First-principles data

Calculations on ScRu2B2 in Fddd with r2SCAN yield a V/N of 13.4 Å³ per atom.
With r2SCAN, we obtain for the (0001) surface of HfSi2P4 in R3m, no. 160 an E_vac − E_VBM of 5.84 eV.
With r²SCAN+rVV10, we obtain for a neutral vacancy on the selenium sublattice (V(Se)) in Y3LaSe4 in P63/mmc, no. 194 (in the selenium-rich limit) a defect formation enthalpy ΔHf of 4.27 eV.
Calculations on the (10-1) surface of SnZr7O16 in P-1, no. 2 with r2SCAN yield a surface energy σ of 1.17 J/m2.